r²SCAN on HSE06 geometries predicts that tin-site cobalt (CoSn) in rutile SnO2 (charge -1, spin 2, about D2h symmetry, nucleus: O with 3 Sn at 2.06 to 2.07 Å, 4.65 Å from the atom with the most spin, mean of 2 alike) has an e²qQ/h for ¹⁷O of 6.34 MHz and an integrated spin magnetization in the atom's Voronoi volume of 0.010 electrons.

TASK predicts that O_i near the a-Al2O3/a-InGaZn4O7 interface (0.1 Å inside a-Al2O3 from interface 1, coordinated by 2 O (q = +2) or by 2 Al and 3 Zn (q = -2)) (remark: one site in one model; a metastable level in HSE06; the glass itself may hold the carrier; the defect moves or rebonds away from this site; not converged with the cell's size; its depth differs with its charge; the same calculation in HSE06 missed its lab check) has a defect level (+2/-1) above EV of a-InGaZn4O7 of 0.02 eV.

r²SCAN ΔSCF on HSE06 geometries gives an added Mg atom (bonded to 3 O at 1.94 to 2.02 Å and 1 As at 2.48 Å; 0.2 Å into the amorphous Al2O3 from the interface) at a Ga dangling bond (backed by two As and one O) with Mg in place of the Ga (charge +2; 0.2 Å into the amorphous Al2O3 from the interface) in a stack of Al2O3/Ga-terminated GaAs(001) (remark: atoms' shifts narrowly missed their lab check; one small model of the interface; includes a wider rearrangement of the stack; atoms move off their sites; the defect has rebonded away from its first site) a magnesium 2p core-electron binding energy (ref. GaAs VBM, single-line experimental calibration) of 49.95 eV.

B3LYP-D4/C-PCM gives Ge-O bond breaking in the cluster Ge(GeH3)2(OH)-OGeH3, modelling the native oxide of germanium, by HF in aqueous solution (plus 3 explicit H2O, etchant conc. 1 M, proceeding associatively) (remark: this method missed its lab check) a free energy difference at 25 °C between the two points that fix the ωB97M-V barrier (upper minus lower) of 47.5 kJ/mol.

r²SCAN+rVV10 gives wurtzite AlN with Be on 8.33% of the cation sites and Sn on 8.33% of the cation sites (stress-free, one quasi-random Al40Be4Sn4N48 cell, uniform polarization reversal through the layered hexagonal structure) (remark: this method missed its lab check; real films switch at far lower fields) an intrinsic coercive field from max. dE/dP along the path, forward switching of 27.1 MV/cm and an intrinsic coercive field for backward switching, from the steepest slope of the energy path of 28.1 MV/cm.

r²SCAN with HSE06 band edges predicts that Pt on Ba's site in tetragonal BaTiO3 (P4mm) (remark: the perfect host is probably unstable at 0 K; not converged with the cell's size; spin-orbit coupling matters here, and is left out; a charge may not be stable; less sure for a partly filled d or f shell; an unsure finite-size correction; the host's gap is unsure) has a transition level (6+/5+) above Ev of 0.41 eV and a transition level (6+/5+) below Ec of 2.90 eV.

LC-ωPBE-D3(BJ)/SMD//B3LYP-D4 gives the aqueous cleavage of the B-N bond of B(NH2)2-NHB(NH2)2 (a cluster model of boron nitride) by water, assisted by H3PO4 (1 M etchant plus 3 more explicit water molecules, associative channel, second alternative to the lowest channel identified) (remark: this method missed its lab check) a Gibbs free energy barrier at 25 °C (largest rise from the reactants or any preceding minimum) of 66.0 kJ/mol.

r2SCAN gives Ag at the Σ11 (113)[1-10] symmetric tilt grain boundary in bcc Mo (substituting for Mo, 1.01 solute atoms per nm²) a shortest Ag–Mo interatomic distance of 2.81 angstrom, a Q_Bader of solute Ag of -0.35 e and an increase in normal expansion over the pure, solute-free grain boundary of 0.02 angstrom.

HSE06 ΔSCF on r²SCAN geometries predicts that N on As's site next to Sn on Ga's site in zinc-blende GaAs (F-43m) (charge -1, atom: N with 3 Ga at 1.93 to 1.94 Å, part of the defect) (remark: such values missed their lab check; one k-point can split like atoms by about 0.3 eV) has a N 1s core-level shift with respect to N_As in the 0 charge state of -1.75 eV.

ωB97M-V//ωB97X-D3(BJ) predicts that the gas-phase dissociation MoCl(NCMe)⁻ (rearranged) → Mo(NCMe) + Cl⁻ (NCMe: acetonitrile) (remark: not checked against measurements; the ion may have a lower form) has an E_diss at 0 K of 2.50 eV.

TASK on r²SCAN geometries gives Bi-doped ZnO (P63mc, 1.39% of Zn sites substituted, 5.9×10²⁰ cm⁻³) (without spin-orbit coupling, periodic arrangement of neutral dopant atoms, undoped bulk r2SCAN cell dimensions) (remark: not checked against measurements) a mean position of the Bi p level within the conduction band, referenced to Ev of 4.14 eV, a bottom of the Bi p level in the conduction band (above the valence band edge) of 4.10 eV, a top of the Bi p level in the conduction band above the valence band edge of 4.23 eV, a filling fraction of the Bi p level lying in the CB of 0.0 % and a share on Bi of the Bi p level in the conduction band of 31 %.

HSE06 on r²SCAN geometries gives an O atom (bonded to 1 In and 2 Zn; 2.89 Å from the defect) at interstitial H (charge -1; as H on metal; nearest metals Zn at 1.7 Å, Zn at 1.8 Å, Zn at 2.2 Å, Zn at 2.7 Å and Zn at 2.7 Å) in amorphous In-Zn-O with In:Zn = 1:5 (remark: such values missed their lab check; a learned potential made the glass; usually not the lowest form at this charge) a C_Q(¹⁷O) of 4.85 MHz.